Calculated properties

Compound & Symmetry & System & Method & Remark & Result & observed \\
\hline
face-centered cubic Ag & - & - & PBE+D3(BJ) & - & DOS within ~0.4 eV of EF 0.279 states/eV per atom & - \\
defect chalcopyrite HgIn2Te4 & - & Zr_{In} center (site 1 of 2), with 25% zirconium & DFT-r2SCAN & - & calculated widest gap in the density of states around EF 0.923 eV; calculated electronic gap between occupied and empty levels 0.000 eV & undoped HgIn2Te4 (defect chalcopyrite (uncertain), I-4): band gap = 0.86 eV (298 K) \\
Ba3Al2Si2 & Immm & (100) surface, 6.4 Å film & DFT-PBEsol & - & work function 2.7 eV & - \\
pyrite-type PdAs2 & - & (0 0 1) surface, 9.1 Å thick layer & DFT-r2SCAN & - & DOS within ~0.2 eV of EF 0.426 states/eV per atom & - \\
Ni3Fe & No. 59 & (1 0 0) surface, 6.0 Å thick layer & PW91 & doubtful: it includes the strain energy of another functional's geometry & surface energy σ 2.2 J m⁻² & - \\
diamond cubic Si & Fd-3m & - & revPBE & - & arithmetic mean of the Voigt and Reuss shear moduli 61.92 GPa; polycrystalline Young's modulus (Hill) 149.8 GPa; elastic stiffness constant C11 149.9 GPa; elastic stiffness constant C12 53.84 GPa; elastic stiffness constant C44 73.40 GPa; νH 0.209 & shear modulus = 65.97 GPa (298 K, quasi-isotropic), Young's modulus = 160 GPa (300 K, nominal value), C11 = 167.5 GPa (298 K), C12 = 63.9 GPa (diamond, 300 K), C44 = 79.51 GPa (300 K), Poisson's ratio = 0.28 (cubic) \\
Zn3SSe2 & P3m1 & (11-20) surface, 4.0 Å film & DFT-PBE & - & average distance from each atom to its closest neighbor 2.338 Å; distance between the top and bottom atomic planes of the slab 2.480 Å; shortest interatomic distance 2.269 Å & - \\
LaAu & Cmcm & Zr substituting for La, 1 in 12 & vdW-DF-C09 & - & DOS within ~0.4 eV of EF 0.871 states/eV per atom & - \\
cubic spinel CdCr2O4 & - & Al_{Cd} center, 1 out of 4 & SCAN & doubtful: the moment doesn't fit the electron count, so bands are partly filled on this k-mesh & calculated widest gap in the density of states around EF 2.158 eV; calculated electronic gap between occupied and empty levels 0.000 eV & - \\
WMo2 & P-3m1 & (10-10) surface, 7.7 Å film & DFT-PBEsol & - & average distance from each atom to its closest neighbor 2.574 Å; distance between the top and bottom atomic planes of the slab 6.082 Å; shortest interatomic distance 2.536 Å & - \\
Ni2Cu5 & C2/m & (100) surface, 12.3 Å film & DFT-PBE & doubtful: it includes the strain energy of another functional's geometry & surface energy σ 1.7 J m⁻² & - \\
ordered Mg0.5Zn0.5SiO3 & No. 146 & - & DFT-PBE & - & bulk modulus B 184 GPa & - \\